{"compound": "cristobalite-type AlPO4", "space_group": "I-4", "method": "PBE0@PBE", "computed smallest direct gap [eV]": 8.236}
{"compound": "NaFeAs", "space_group": "P4/nmm", "system": "Cu substituting for Fe, 12.5% Cu", "method": "DFT-PBEsol", "remark": "doubtful: the cells may be in different spin or electronic states, so their differences needn't come from the stated change", "density of states within about 0.4 eV of the Fermi level [states/eV per atom]": 0.603, "spin polarisation near the Fermi level [%]": -4.21, "net spin moment of the cell [μB]": 1.828, "largest spin moment on one atom [μB]": 1.606}
{"compound": "rhombohedral KTiPBr", "space_group": "R3m", "method": "PET-OMat-S (machine-learned potential)", "bulk modulus [GPa]": 35}
{"compound": "cubic PbGe", "space_group": "F-43m", "system": "(110) facet, 11.4 Å film", "method": "WC", "remark": "doubtful", "density of states within about 0.2 eV of the Fermi level [states/eV per atom]": 0.276}